[r2SCAN meta-GGA] K-Pt-Ga compound KPt3Ga2 in #191, (30-31) surface: work function = 3.84 eV
[r2SCAN meta-GGA] Pd-Cu-Au compound Pd8CuAu2 in #12, (31-1) surface: work function = 5.00 eV